According to harmonic transition-state theory on rev-vdW-DF2, the reaction Ti(NH3)(Cp)* → Ti(NH3)* + (Cp)* on N/Ti-terminated TiN(100) (remark: this method missed its lab check on barriers) has a log10 of the forward rate constant in s⁻¹ at 200 °C of -7.4, a log10 of the forward rate constant in s⁻¹ at 300 °C of -3.8, a log10 of the forward rate constant in s⁻¹ at 400 °C of -1.2 and a log10 of the backward rate constant in site⁻¹ s⁻¹ at 300 °C and unit coverages of 9.4.
According to rev-vdW-DF2//r2SCAN+rVV10, InMe3 adsorbed on hydroxylated wurtzite ZnO(0001), with 5.6 bridging OH per nm² (coverage 0.92 per nm², intact) (remark: not checked against measurements; the slab has an unscreened polarization field; at best metastable, as a reacted form is lower in r2SCAN+rVV10; a bond of the surface opens) has an E_ads (negative for stable adsorption) of -1.12 eV.